First-principles data

PBE predicts that antifluorite Mg$_{2}$Ge (space group Fm$\bar{3}$m, no. 225) has an atomic volume of 22.1 A^3/atom.